| formula | space group | system | method | remark | result | expt. |
|---|---|---|---|---|---|---|
| Nd2Te | I4/mmm | - | r2SCAN+rVV10 | - | formation energy -1.16 eV per atom | - |
| Sc5SbTe4 | #87 | - | r2SCAN+rVV10 | - | shear modulus 35 GPa; Young's modulus 90 GPa | - |
| NiAs-type CuSn (11-22) | - | slab: large | RPBE | - | adsorption energy of H by RPBE 0.26 eV | - |
| magnesium cadmium telluride (Mg2CdTe3) | #9 | (0 1 0) face | r2SCAN+D3 | - | semilocal ionisation energy 6.00 eV; semilocal electron affinity 3.53 eV | - |
| ZnAl2Te4 (zinc aluminum telluride) | #121 | - | r2SCAN+rVV10 | - | density 4.92 g/cm³; energy above competing phases 5 meV/atom; cohesive energy 3.27 eV/atom | ZnAl2Te4 (phase not stated): density 4.95 g/cm³ (defect chalcopyrite structure uncertain) |
| tetragonal LaVO4 | I41/amd | (100) surface | band alignment in G0W0 (on r2SCAN's bands) | - | ionisation energy by G0W0 8.62 eV; electron affinity by G0W0 at the most stable face 3.41 eV | - |
| Sr2GeO4 (strontium orthogermanate) | #14 | - | r2SCANh | - | net magnetic moment 0.00 μB per atom | - |
| SnTeS | #14 | - | r2SCAN+rVV10 | - | formation energy -0.27 eV per atom | - |
| lanthanum copper selenide (LaCuSe2) | #14 | - | HSE06 with spin-orbit coupling where it matters, at 300 K | - | density-of-states mass of the holes in HSE06 0.47 mₑ | - |
| PbGeS2 | #26 | - | r2SCAN+rVV10 | - | formation energy -0.48 eV per atom | - |
| NaGe2N3 | #36 | - | an optimally tuned hybrid (PBE-based, with a spin-orbit correction) | - | theoretical excess of the least direct gap over the band gap, by the optimally tuned hybrid 0.12 eV | - |
| La3Pd4 | R-3 | (41-50) surface | DFT (PBEsol) | - | surface energy 1.07 J/m² | - |
| Na8TbPaMo8O32 | #82 | - | DFT (r2SCAN) | - | bulk modulus 47 GPa | - |
| intermetallic Os3PtAl4 | #123 | - | DFT (r2SCAN) | - | volume 13.6 Å³ per atom | - |
| intermetallic La4CoBi2 | #139 | - | r2SCAN+rVV10 | - | volume 31.7 Å³ per atom | - |
| BaGa2GeS6 (BGGS) | #1 | - | r2SCAN+rVV10 | - | bulk modulus 40 GPa | - |
| hcp cobalt (20-21) | #194 | - | DFT (r2SCAN) | - | work function 4.70 eV | Co (P63/mmc): work function 4.79 eV |
| InGa3N4 | P-43m | - | hybrid DFT (HSE06) | - | net magnetic moment 0.00 μB per atom | - |
| Zr6PdPb2 | P-62m | - | DFT (r2SCAN) | - | density 8.70 g/cm³; energy above competing phases 9 meV/atom; cohesive energy 5.24 eV/atom; states at Fermi level 0.78 per eV per atom | - |
| LiFeGeO4 | #146 | - | hybrid DFT (HSE06) | - | volume 12.8 Å³ per atom | - |
| Ge2Nb2O7 | P21 | - | DFT (r2SCAN) | - | flatness of the equilibrium shape 4.03; share of the equilibrium shape on its main form of face 69 %; mean surface energy of the equilibrium shape 0.24 J/m² | - |
| NaZn(SO4)F | #15 | - | r2SCAN+U | - | net magnetic moment 0.00 μB per atom | - |
| manganese tin iodide (MnSnI4) | #12 | - | r2SCAN+U+rVV10 | - | density 5.02 g/cm³; energy above competing phases 16 meV/atom | - |
| Cd15MnSi16N32 | #1 | - | DFT (r2SCAN) | the magnetic order is undecided | largest atomic moment 4.06 μB; magnetisation 0.08 T; lead of parallel spins over the best other order 0.0 meV per magnetic atom | - |
| Na2UO2(BO3) | #63 | (1 0 0) face | the study of adsorption in HSE06 (starting from r2SCAN's structures) | - | adsorption energy of CO by HSE06 -0.27 eV | - |
| rock-salt yttrium nitride | #225 | - | hybrid DFT (HSE06) | - | theoretical band gap 1.09 eV | band gap 1.5 eV |
| V6MnSi | Pm-3 | - | DFT (r2SCAN) | - | theoretical band gap 0.00 eV | - |
| Hf4AlC2 | Cmcm | - | DFT (PBEsol) | - | shear modulus 110 GPa; Young's modulus 270 GPa | - |
| Y6Sb5Se (1 3 1) | #12 | - | DFT (r2SCAN) | - | work function 3.61 eV | - |
| zirconium cobalt phosphide (Zr3CoP2) | #62 | - | DFT (r2SCAN) | - | volume 16.7 Å³ per atom | - |
| manganese silicide (Mn5Si) | #12 | (3 1 0) face | DFT (r2SCAN) | - | work function 4.46 eV | - |
| AgGa2AsSe2 | #119 | - | HSE06 with spin-orbit coupling where it matters, averaged at 300 K, over all directions | - | mean hole mass in HSE06 0.55 mₑ | - |